We ran r²SCAN ΔSCF on HSE06 geometries on a Ge atom (bonded to 2 Si at 2.40 Å and 1 Ge at 2.58 Å; 2.1 Å from the defect's centre; 2.1 Å into the Si0.5Ge0.5 from the interface) at a Ge vacancy (charge 0; 0.7 Å into the Si0.5Ge0.5 from the interface) in a stack of fully strained Si0.5Ge0.5 on Si(001) (remark: atoms' shifts narrowly missed their lab check; one small model of the interface; includes a wider rearrangement of the stack; atoms move off their sites) and found that its ΔE_B(Ge 2p) with respect to the mean E_B inside the Si0.5Ge0.5 without the defect is -0.17 eV.